When In₄AlN₂As₃ (space group No. 160) is calculated with PBEsol (remark: without LO-TO splitting), the highest phonon wavenumber at q = 0 (without LO–TO splitting) is 677 1/cm.